{"formula": "Ba4IrRh3Sb4F4", "sg": "I-42m", "xc": "LDA", "remark": "doubtful: it includes the strain energy of another functional's geometry", "energy of mixing from BaRhSbF and BaIrSbF in the P4/nmm structure [meV/atom]": -1.178}
{"formula": "intermetallic WRh3", "sg": "#194", "xc": "r2SCAN+rVV10", "density of states within about 0.4 eV of the Fermi level [states/eV per atom]": 0.675}